DFT results

hexagonal Si2 Ta1 [P6_222, hexagonal], complex formed by a Ta monovacancy and a B interstitial, in a hole beside the vacant site / DFT-r2SCAN (remark: not checked against measurements) / formation energy relative to that of off-center B on Ta's site: -0.93 eV / relative formation energy of B (most stable site = 0) under extreme Ta-rich conditions, at which a native defect forms at no energy cost: 4.76 eV / relative formation energy of B (most stable site = 0) under extreme Si-rich conditions, at which a native defect forms at no energy cost: 0.00 eV / formation energy relative to the most stable B site, at the midpoint of the chemical potential range: 1.64 eV